| crystal | symmetry | method | bulk elastic modulus [GPa] |
|---|---|---|---|
| trigonal MgLu2C2 | P-3m1, no. 164 | PET-OMat-S (machine-learned potential) | 112 |